First-principles data

With r2SCAN+rVV10, we obtain for monoclinic ordered Sn0.5Ge0.5Se0.25Te0.75 in #6 a longest Se bond length in the first coordination shell of 2.794 Å.